First-principles data

beta-silicon nitride, hydrogen atom occupying a nitrogen lattice site (H_N), H_N on the 2c site (3-fold axis), q = -2, relaxed to H_i beside V_N, phonon–carrier scattering neglected, 1e20 cm^-3, directional average by r2SCAN + T-matrix and Boltzmann transport (remark: this method missed its lab check on dopants that give free carriers; the defect's scattering is probably a little low; this method makes the pure crystal's conductivity far too high) => defect contribution to the thermal resistivity at room temperature 5.3 m K/kW
gallium phosphide (GaP), gold atom occupying a gallium lattice site (Au_Ga), charge -1, spin 1/2, about Cs symmetry, nucleus: P with 3 Ga at 2.31 to 2.35 Å and 1 Au at 2.40 Å, 3.85 Å from the atom with the most spin, mean of 2 alike by r2SCAN on HSE06 geometries => atomic spin population (Voronoi partitioning) 0.082 electrons
polar o-phase (Pca21) Hf₀.₅Zr₀.₅O₂ (111) layer between two grounded Pt (111) contacts, 6 cation planes thick, ordered alloy, fcc Pt strained to fit the film, abrupt single-domain model, polarization counted from cubic fluorite, with Ta in place of all the outermost cations and 1/2 O added for each outermost cation at its top interface, polarized toward the top interface by PBEsol with a finer k-mesh on r2SCAN+rVV10 geometries (remark: the same calculation in HSE06 missed its lab check; an electrode reconstructed) => φ_Bn at the interface where P points from the electrode into the film 2.00 eV, electron SBH at the interface on the head side of the polarization vector 1.79 eV, hole barrier height for polarization directed away from the interface 2.01 eV, Φ_p (P pointing toward the interface) 2.23 eV
H interstitial near the interfaces of a ZrO₂/SiO₂/Si(001) gate stack, 2.7 Å inside a-SiO₂, from interface 3, the second interface of SiO₂ with ZrO₂, bonded to 1 O in the +1 charge state and to 1 Si in the -1 state by DFT (r2SCAN) (remark: one site in one model; shallow levels aren't counted) => stable charge state at the Si VBM 1 e, equilibrium charge state at E_F = E_C in Si -1 e
Al-N cleavage TS with OH⁻ in water, AlCl₂(H₂O)-NH₂ cluster model of AlN, 3 further explicit waters, etchant at 1 mol/L, hydrolysis; at this point: Al-N breaks by ωB97M-V/SMD//B3LYP-D4 => Al-N WBO (bond to leaving group) 0.11, IAO net charge q(Al) of the central atom 1.21 e, IAO charge on the leaving N -0.84 e
sapphire (aluminum oxide), nickel in an interstitial position (Niᵢ), charge -1, spin 1/2, about C1 symmetry, nucleus: Al with 5 O at 1.83 to 2.07 Å and 1 Ni at 2.28 Å, 2.28 Å from the atom with the most spin by PBEsol on HSE06 geometries (remark: this charge is never the stable one; the isotropic part lacks core polarization) => ²⁷Al Fermi contact coupling A_iso 307 MHz, axial part b of the aluminum-27 hyperfine interaction (A∥ = A_iso + 2b) 7.45 MHz
the reaction Zr(CH3O)(MeCp)2* → Zr(CH3O)(MeCp)* + (MeCp)* on Si-terminated ZrSi2(021) (axes c < a < b) by RPBE//rev-vdW-DF2 (remark: this method puts whole depositions too far uphill) => surface reaction energy ΔE, each adsorbate in its own cell -0.44 eV
clean Ta(110), ordered monolayer of the alcohol C8H18O (R-OH → RO* + ½ H2, R = octyl), packing density 5.21 molecules/nm², 2 per supercell by optB88-vdW on rev-vdW-DF2 geometries (remark: not checked against measurements; noisy by about 0.05 eV) => work function of the unfunctionalized surface 4.99 eV
free sheet of graphene, one impact of a neutral 25 eV Ar atom, incident along the normal, aimed at a point 0.1 Å from the highest C atom, on a line that passes 0.10 Å from C at the top and 1.36 Å from C at the top, slab at 0 K, at the moment of the greatest force on the projectile by PBEsol on r2SCAN geometries (remark: not checked against measurements; one trajectory, not a mean) => potential energy referenced to the undisturbed surface and a distant projectile 11.63 eV
amorphous In-Ga-Zn oxide (In:Ga:Zn = 2:1:3), O atom (bonded to 2 Ga and 1 Zn at 1.84 to 1.93 Å), defect-free, quenched sample 3 by DFT (r2SCAN) (remark: such values missed their lab check; a learned potential made the glass) => C_Q (e²qQ/h) of ¹⁷O 5.81 MHz, EFG asymmetry parameter η 0.42
reaction SiH3CH3* → CH3* + SiH3* on Si-terminated tetragonal WSi2(112) precovered with 4.8 CH3 per nm², supercell area of 1.24 nm² by RPBE//rev-vdW-DF2 (remark: not checked against measurements) => surface reaction energy ΔE, each adsorbate in its own cell 1.69 eV
IrSi (space group Pnma), dissolved Cu, rich limits set by the pure elements or spontaneous vacancies, ignoring other compounds by optB86b-vdW on r2SCAN geometries (remark: the same calculation in r2SCAN missed its lab check; this route is in doubt) => activation energy for Ir-vacancy-mediated diffusion at equilibrium under Ir-rich conditions, referenced to the most stable site 4.47 eV, Si-rich equilibrium activation enthalpy of diffusion via V_Ir, with its most stable site as the zero of energy 3.18 eV
Cu (space group Fm-3m), randomly placed Ge atoms on Cu sites, 5.8 per 100 lattice sites by DFT (PBEsol) => calculated density 9.23 g/cm3, volume change relative to the perfect crystal with the same number of lattice sites (uncertainty at least 0.5 percentage points) 2.3 %
gallium antimonide (GaSb) (space group F4̄3m), Si substituting for Sb at the Ga core of a 90° Shockley partial, Burgers vector 1/6⟨112⟩, line along ⟨110⟩, glide plane (111), core structure: glide set, with the double-period reconstruction, one defect per 17.3 Å of line by DFT (r2SCAN) => nearest-neighbor distance of Si in bulk, q = -1 2.42 angstrom, Löwdin charge of Si in the bulk, charge state -1 -0.01 e
a-In–Ga–Zn–O with cation ratio In:Ga:Zn = 2:3:1, O atom (neighbours Ga at 1.85 Å (which has 4 O), In at 2.09 Å (5 O), In at 2.17 Å (5 O); 2.74 Å from the defect) at an O vacancy with one H 3.4 Å away (charge -1; as H on metal; the missing O was bonded to 2 In, 1 Ga and 1 Zn; the metals nearest to the vacant site are In at 1.5 Å, In at 1.8 Å, In at 2.6 Å, In at 2.8 Å and Ga at 3.4 Å) by DFT (r2SCAN) (remark: such values missed their lab check; a learned potential made the glass; metals trap two of the electrons, and in HSE06 such forms are almost never as stable as charge +1) => C_Q (e²qQ/h) of ¹⁷O 5.77 MHz, EFG asymmetry parameter η 0.25
a-In–Ga–Zn–O with cation ratio In:Ga:Zn = 10:1:1, O atom (bonded to 3 In and 1 Ga at 1.90 to 2.46 Å), non-defective cell, melt-quench realization 7 by DFT (r2SCAN) (remark: such values missed their lab check; a learned potential made the glass) => C_Q (e²qQ/h) of ¹⁷O 3.13 MHz, EFG asymmetry parameter η 0.37
beta-Ga2O3 (space group C2/m), Fe on Ga's site next to Si on Ga's site, charge +1, spin 5/2, on the Ga site with 4 O at a mean 1.84 Å and the Ga site with 6 O at a mean 2.00 Å, about Cs symmetry, nucleus: Ga with 4 O at 1.83 to 1.87 Å, 3.34 Å from the atom with the most spin, mean of 2 alike by PBEsol on HSE06 geometries => C_Q(⁶⁹Ga) 15.1 MHz, atomic spin population (Voronoi partitioning) 0.008 electrons
clean Si(001)-2×1, band of the symmetric Ge-H stretch of GeH2 bonded to two Ge (one mode per cell) at the reacting site after the step Ge2H6(g) → Ge2H5* + H* (at the two atoms of one dimer (bare Ge and bare Ge)), 2.4 nm² cell by rev-vdW-DF2 (remark: the product may have lower forms) => d_avg of the bonds involved in the stretching mode 1.548 angstrom
bare bixbyite In2O3(111), surface In atom (bonded to 5 O, and to O of the adsorbate; 1.0 Å below the adsorbate-free surface's top heavy atom; one of 2 alike) beside intact adsorbed acetylacetone (enol), coverage 0.56 per nm² by r2SCAN ΔSCF on r2SCAN+rVV10 geometries (remark: its calibration, in a metal, may not carry over; at best metastable, as a reacted form is lower) => In 3d5/2 binding energy (referenced to the vacuum level of the adsorbate-free surface, calibrated to one measured line) 449.45 eV
amorphous indium-zinc oxide (1:1 In:Zn), Zn atom (bonded to 4 O; 3.33 Å from the defect) at an O vacancy with one H 4.1 Å away (charge -1; as H on metal; the missing O was bonded to 2 In and 2 Zn; the metals nearest to the vacant site are Zn at 1.6 Å, In at 1.8 Å, In at 2.5 Å, In at 3.1 Å and Zn at 3.3 Å) by DFT (r2SCAN) (remark: not checked against measurements; a learned potential made the glass; metals trap two of the electrons, and in HSE06 such forms are almost never as stable as charge +1; without the cell's charged background, about 0.2 eV higher per unit of positive charge; with the core hole its sign may differ) => initial-state Zn 1s core-level binding energy shift relative to the Zn average in the defect-free film 0.26 eV, initial-state Zn 1s core-level shift (CLS) from the same atom's binding energy in the pristine structure -0.03 eV
ZnO(101̄0) (wurtzite), fluorinated, 11.9 F per square nanometre, Cl atom (bonded to 2 Zn of the surface) of reacted SiCl4 (split into Cl3Si (on O) and Cl (on Zn)), coverage = 0.75/nm2 by r2SCAN on r2SCAN+rVV10 geometries (remark: the surface is metastable, as it has a lower form; other products may be lower) => ground-state q_Bader(Cl) -0.58 e, QTAIM charge of Cl in the presence of the core hole, including the hole's charge 0.07 e, adsorbate Bader electron gain in the core-hole state (overstates charge transfer) 0.31
a-In–Ga–Zn–O with cation ratio In:Ga:Zn = 1:3:2, Ga atom (bonded to 4 O; 3.44 Å from the defect) at an O vacancy (charge +2; the missing O was bonded to 2 Ga and 1 Zn; nearest metals Ga at 2.0 Å, Zn at 2.2 Å, Ga at 2.2 Å, Ga at 2.9 Å and Ga at 2.9 Å) by LAK on r2SCAN geometries (remark: such values missed their lab check; a learned potential made the glass) => ⁷¹Ga quadrupolar coupling constant C_Q 13.9 MHz
reaction Rh(CH2CHCHCH2)(Cp)* + O* → Rh(cyclo[CCHCHCHCH])(CH2CHCHCH2)* + OH* on Rh(100) by rev-vdW-DF2 (remark: this method missed its lab check; an adsorbate's ring lies on the surface, and has nearly left its metal; a lower path, on which other bonds change too, may exist) => energy barrier measured from the isolated adsorbed reactants 1.66 eV
Si–Si bond oxidation in SiF₃-SiH₂OH (Si cluster model) by aqueous HO₂⁻, 3 more waters included explicitly, 1 mol dm⁻³ etchant, oxidation proceeds stepwise by ωB97M-V/SMD//B3LYP-D4 (remark: this method missed its lab check; the change with temperature is unreliable) => ΔG‡ at 80 °C (maximum rise in G from the reactants or any prior on- or off-path minimum) 67.2 kJ/mol, log10 of the reaction rate per bond in 1/s from the Eyring equation at 80 °C with 1 M etchant 2.9
gallium arsenide (GaAs), vacancy–carbon complex (V_As–C_As), q = +1, S = 1/2, approximate Cs symmetry by PBEsol on HSE06 geometries (remark: this charge is never the stable one) => combined contribution of all arsenic atoms to the net spin magnetisation 0.25 electrons, combined contribution of all carbon atoms to the net spin magnetisation 0.00 electrons, combined contribution of all gallium atoms to the net spin magnetisation 0.74 electrons
polar orthorhombic hafnia (space group Pca2₁), lanthanum atom occupying a hafnium lattice site (La_Hf), spin state with total moment 3 μB for defect charge +2 and 2 μB for defect charge +1 by hybrid DFT (HSE06) (remark: the same atoms are lower as another defect; the spin is unsure; such energies were too low in their lab check) => classical (Franck-Condon) emission energy for radiative electron capture at charge +2 4.21 eV, optical ionization energy (vertical) for hole detrapping from charge +2 1.88 eV
a-In–Ga–Zn–O with cation ratio In:Ga:Zn = 1:3:6, O atom (neighbours Ga at 1.80 Å (which has 4 O), Zn at 1.92 Å (4 O), Zn at 1.94 Å (2 O); 3.05 Å from the defect) at an O vacancy holding one H (charge -1; as H on metal; the missing O was bonded to 1 Ga and 3 Zn; nearest metals Zn at 1.5 Å, Ga at 1.7 Å, Zn at 2.0 Å, Zn at 2.3 Å and Ga at 3.5 Å) by LAK ΔSCF on r2SCAN geometries (remark: not checked against measurements; a learned potential made the glass; metals trap two of the electrons, and in HSE06 such forms are almost never as stable as charge +1; without the cell's charged background, about 0.2 eV higher per unit of positive charge) => O 1s binding energy relative to the average for oxygen in the defect-free film -0.49 eV
wurtzite AlN (space group P63mc), C on N's site next to Ge on Al's site, charge +1, spin 1/2, about Cs symmetry, nucleus: Al with 3 N at 1.87 to 1.91 Å and 1 C at 1.97 Å, 1.97 Å from the atom with the most spin, mean of 2 alike by hybrid DFT (HSE06) => aluminum-27 nuclear quadrupole coupling eQV_zz/h 3.78 MHz, EFG asymmetry parameter η 0.52, atomic spin population (Voronoi partitioning) 0.013 electrons, net s-electron spin within the atom's projector augmented-wave sphere -0.002 electrons, site-projected net spin of p character (PAW sphere) 0.003 electrons, integrated d spin density inside the atomic PAW sphere 0.005 electrons
NiAl (space group Pm-3m), F-O pair (F off-centre on a vacant Ni site and O off-centre on a vacant Ni site), CsCl type structure, 108-site supercell, 4.52 Å apart, on lattice sites 4.96 Å apart, sharing no host neighbours, F beside 2 Al, O beside 4 Al and 1 Ni by DFT (r2SCAN) => minimum O-Al distance 1.95 angstrom, offset Δr(O) from the lattice site 1.16 angstrom
Ru(101̄0) with 1.1×10¹⁴ Cl/cm² on its terrace, etch step *RuO + *Cl → RuOCl(g) (the Ru is an adatom, and takes Cl from the terrace), 0.92 nm² supercell by rev-vdW-DF2//r2SCAN+rVV10 (remark: not checked against measurements; its electronic state is in doubt; r2SCAN+rVV10's magnetism here may be an artefact; the open-shell product is less sure; the saddle may be that of another motion) => maximum energy climb along the path through desorption, from any state to a later one 6.61 eV
gaseous RuH(OC6H5)(dmbd)(CO)2, dmbd: 2,3-dimethylbutadiene by ωB97X-D3(BJ) => magnitude of the dipole moment 5.67 D
CF₃C(O)₂CC(CF₃)O/Ir(100) adsorption system by rev-vdW-DF2 => q_ads (Bader) -1.60 e, change in work function due to adsorption of one adsorbate per 1.86 nm² 0.25 eV, highest-frequency harmonic mode of the adsorbate 1331 cm^-1